{"compound": "wurtzite GaN containing 25 at.% boron relative to total cations", "system": "stress-free, one quasi-random Ga36B12N48 cell, uniform polarization reversal through the layered hexagonal structure", "method": "r2SCAN+rVV10", "V‡ per cation site [Å^3]": 21.25, "ratio of lattice constants c/a at the transition state": 1.716, "calculated band gap (at the transition state) [eV]": 2.53}
{"compound": "wurtzite Al0.75Sc0.25N in which Hf replaces 4.17% of the cations and C replaces 4.17% of the anions", "system": "stress-free, one quasi-random Al34Sc12Hf2C2N46 cell", "method": "r2SCAN+rVV10", "volume per cation [Å^3]": 22.85, "c/a axial ratio": 1.529, "⟨u⟩": 0.3958}